Computed values

Q: What does DFT (LDA) give for a (110)-oriented L10 TaIr surface (4.0 Å slab)?
A: The surface energy σ is 3.6 J m-2.

Q: What does PET-OMAD-S (machine-learned potential) give for a (10-10)-oriented Ta3Nb3Pt2 surface (#155) (8.4 Å slab)?
A: The surface energy σ is 2.7 J m-2.

Q: What does DFT-HSE06 give for the (110) surface of Ta5Pt (C2/m) (6.3 Å film) (remark: doubtful: it includes the strain energy of another functional's geometry)?
A: The surface energy σ is 3.0 J m-2.

Task: estimate the DFT-HSE06 result for a (100)-oriented YHOSe surface (#11) (15.4 Å slab).
Answer: surface energy σ 0.5 J m-2

Task: estimate the HSEsol result for a (001)-oriented Zr3CoGe2 surface (#62) (10.4 Å slab) (remark: doubtful: it includes the strain energy of another functional's geometry).
Answer: surface energy σ 2.0 J m-2

Task: estimate the DFT-r2SCAN result for a (11-20)-oriented Ba2Pt6SiAs surface (#166) (6.7 Å slab).
Answer: surface energy σ 0.9 J m-2

Q: What does DFT-r2SCAN give for the (101) surface of Co2ZnAl3 (P4/mmm) (5.5 Å film) (remark: doubtful: it includes the strain energy of another functional's geometry)?
A: The surface energy σ is 2.0 J m-2.

Q: What does SevenNet-0 (machine-learned potential) give for a (100)-oriented LaNi2SnP surface (#129) (10.6 Å slab)?
A: The surface energy σ is 0.8 J m-2.

Task: estimate the DFT (LDA) result for the (10-10) surface of BaPdO3 (P63mc) (19.6 Å film) (remark: doubtful: it includes the strain energy of another functional's geometry).
Answer: surface energy σ 0.7 J m-2

Q: What does SOGGA give for a (001)-oriented SrAu3Sn3 surface (#59) (9.5 Å slab) (remark: doubtful: it includes the strain energy of another functional's geometry)?
A: The surface energy σ is 0.7 J m-2.

Q: What does PBEsol+D3(BJ) give for a (11-20)-oriented Al2PAs surface (#187) (9.1 Å slab) (remark: doubtful: it includes the strain energy of another functional's geometry)?
A: The surface energy σ is 1.0 J m-2.

Task: estimate the r2SCAN+D3(BJ)-ATM+SOC result for the (100) surface of Sr4SbBr5 (C2/m) (9.2 Å film) (remark: doubtful: it includes the strain energy of another functional's geometry).
Answer: surface energy σ 0.2 J m-2

Task: estimate the SevenNet-0 (machine-learned potential) result for a (010)-oriented La3Co2Ge4 surface (#12) (6.2 Å slab).
Answer: surface energy σ 0.9 J m-2

Q: What does DFT-r2SCAN give for a (110)-oriented MnNi2Zn surface (#225) (6.0 Å slab)?
A: The surface energy σ is 2.0 J m-2.

Task: estimate the DFT-r2SCAN result for the (010) surface of InGa4Al (C2/m) (9.6 Å film) (remark: doubtful: it includes the strain energy of another functional's geometry).
Answer: surface energy σ 0.5 J m-2

Q: What does DFT-PBEsol give for a (10-10)-oriented TiPt2Ga surface (#194) (3.6 Å slab)?
A: The surface energy σ is 2.4 J m-2.

Q: What does DFT-HSE06 give for the (001) face of KMnCl3 (potassium manganese chloride) (#11) (8.0 Å slab) (remark: not the ground state)?
A: The surface energy σ is 0.1 J m-2.

Q: What does r2SCAN+rVV10 give for the (10-10) surface of VIrGa (P-62m) (18.6 Å film) (remark: doubtful: the cells may be in different spin or electronic states, so their differences needn't come from the stated change)?
A: The surface energy σ is 2.9 J m-2.

Task: estimate the HISS result for a (101)-oriented scheelite-type scandium vanadate surface (#88) (8.8 Å slab) (remark: doubtful: it includes the strain energy of another functional's geometry).
Answer: surface energy σ 0.9 J m-2

Task: estimate the MS-PBEl result for the (010) surface of PdGaF6 (P-1) (11.2 Å film) (remark: doubtful: it includes the strain energy of another functional's geometry).
Answer: surface energy σ 0.3 J m-2

Q: What does TM give for a (101)-oriented Mg5Sc4 surface (#139) (8.4 Å slab) (remark: doubtful: it includes the strain energy of another functional's geometry)?
A: The surface energy σ is 1.4 J m-2.

Task: estimate the r2SCAN+SOC result for a (110)-oriented MgRh2Al surface (#123) (10.6 Å slab).
Answer: surface energy σ 2.0 J m-2

Q: What does DFT-HSE06 give for a (11-20)-oriented SrMgZn2Si2 surface (#164) (4.2 Å slab) (remark: doubtful: it includes the strain energy of another functional's geometry)?
A: The surface energy σ is 0.8 J m-2.

Q: What does DFT (LDA) give for a (100)-oriented Cd2HgS2Te surface (#119) (4.3 Å slab) (remark: doubtful: it includes the strain energy of another functional's geometry)?
A: The surface energy σ is 0.4 J m-2.

Task: estimate the r2SCAN+D3(BJ)-ATM result for a (110)-oriented Hf4PdCu surface (#123) (9.0 Å slab).
Answer: surface energy σ 2.2 J m-2

Task: estimate the HISS result for a (010)-oriented Pd4Ni2Ge2Si surface (#38) (10.9 Å slab) (remark: doubtful: it includes the strain energy of another functional's geometry).
Answer: surface energy σ 1.8 J m-2

Q: What does DFT-r2SCAN give for a (110)-oriented Hf2CN surface (#129) (6.8 Å slab)?
A: The surface energy σ is 1.7 J m-2.

Task: estimate the HISS result for a (10-10)-oriented Hf3Au2CuAl3 surface (#189) (17.5 Å slab) (remark: doubtful: it includes the strain energy of another functional's geometry).
Answer: surface energy σ 2.2 J m-2

Q: What does DFT-HSE06 give for a (110)-oriented La8AuZn2 surface (#12) (10.0 Å slab) (remark: doubtful: it includes the strain energy of another functional's geometry)?
A: The surface energy σ is 0.8 J m-2.

Task: estimate the DFT-PBEsol result for a (100)-oriented Pb3Sn2SeTe4 surface (#44) (6.7 Å slab).
Answer: surface energy σ 0.5 J m-2

Task: estimate the N12 result for a (10-10)-oriented KIBr2 surface (#166) (9.1 Å slab) (remark: doubtful: it includes the strain energy of another functional's geometry).
Answer: surface energy σ 0.1 J m-2

Q: What does PET-OMat-S (machine-learned potential) give for a (100)-oriented SrZnSb2 surface (#139) (8.7 Å slab)?
A: The surface energy σ is 0.4 J m-2.